LDA predicts that brucite MgH2O2 (P-3m1) (+2% biaxial strain in the (0001) plane) has a calculated band gap of 4.5 eV. TPSS gives trigonal SnGaCaH (P3m1) a calculated band gap of 0.2 eV. HSE03 gives ScGaAlN3 (P3m1) (on the lattice of ScInAlN3) a calculated band gap of 2.3 eV. PBE gives AlN (aluminium nitride) a calculated band gap of 4.0 eV. Measurements on it find a band gap of 6.28 eV. PBEsol predicts that orthorhombic MoNbN2 (Imm2) has a calculated band gap of 0.0 eV. RPBE gives tetragonal AlScN2 (P4/nmm) (+0.8% biaxial strain parallel to (001)) a calculated band gap of 0.4 eV. GW (G0W0 from PBE) predicts that zinc-blende aluminum monophosphide (F-43m) (-4.5% biaxial strain parallel to (001)) has a calculated band gap of 1.9 eV. In the lab, unstrained AlP (zincblende, F-43m) shows a band gap of 2.45 eV (298 K, indirect). HSE06@PBE gives wurtzite zinc monosulfide (uniaxial [0001] strain of -2%) a calculated band gap of 3.5 eV. In experiments on unstrained ZnS (2H, P63mc), the band gap is 3.91 eV (2 K, gap at Gamma). HSE06@PBE predicts that tetragonal AlGa2InAs4 (I-42m) has a calculated band gap of 1.2 eV. PBE0 predicts that 2H-carborundum (P6_3mc) (-1.6% biaxial strain parallel to (11-20)) has a calculated band gap of 3.9 eV. Measurements on unstrained SiC (2H, P63mc) find a band gap of 3.2 eV. LDA gives rock-salt lanthanum monoselenide (Fm-3m) a calculated band gap of 0.0 eV. Experimentally, it has a band gap of 0 eV (NaCl type, a metal, no gap). HSE06 gives rock-salt CsH (Fm-3m) a calculated band gap of 2.8 eV. Experimentally, CsH (Fm-3m) has a band gap of 4.4 eV (at zero pressure).